Within r2SCAN+rVV10, Ga2HfCl6 (space group Fm-3m) is found to have a computed Eg of 4.0 eV.
Cu2PO4 (space group C2/c) was studied in a test of r2SCAN's magnetic order (no splitting calculated), where its HSE06-calculated average altermagnetic (AM) splitting of opposite-spin bands equals 0.000 eV.
SrMo2O2(P2O7)2 (space group P2_1/c) was studied in r2SCAN+U, where its ρ equals 3.72 g cm⁻³ and its energy above the lowest-energy combination of other phases equals -3 meV atom⁻¹.
vanadium antimonate (VSbO4) (space group I4_1md) was studied in r2SCAN+U, where its ρ equals 5.94 g cm⁻³. In the lab, VSbO4 (P42/mnm) shows a density of 5980 kg/m³.